Formula & Case & Method & Remark & Isotropic ¹¹⁹Sn hyperfine coupling a [MHz] & Axial ¹¹⁹Sn hyperfine coupling b (A∥ = a + 2b) [MHz] \\
\hline
tetragonal rutile SnO$_{2}$ & Tc substitutional on Sn (Tc$_{\mathrm{Sn}}$), charge +2, spin 1/2, about D2h symmetry, nucleus: Sn with 6 O at 2.04 to 2.17 Å, 3.76 Å from the atom with the most spin, mean of 4 alike & DFT-HSE06 & the isotropic part lacks core polarization & -56.0 & -4.47 \\